Q: What does rVV10 give for CoPbH3 (#63)?
A: The DOS near EF (about ±0.2 eV) is 0.468 states/eV per atom.

Q: What does LDA give for rhombohedral Sb (R-3m) (+1.5% uniaxial strain along [11-20], other dimensions held) (remark: doubtful)?
A: The DOS near EF (about ±0.2 eV) is 0.061 states/eV per atom.

Q: What does GGA-PBE give for SrEuAl8 (#65) (-3% biaxial strain in the (001) plane) (remark: doubtful)?
A: The DOS near EF (about ±0.2 eV) is 0.333 states/eV per atom and the degree of spin polarisation around EF is 28.69 %.

Task: estimate the revPBE result for MnIn2TiO6 (#187) (-2% uniaxial strain along [11-20]) (remark: doubtful: the average over energy may be far from the value at the Fermi level itself, and can even change the other way).
Answer: DOS near EF (about ±0.2 eV) 0.338 states/eV per atom and degree of spin polarisation around EF 25.08 %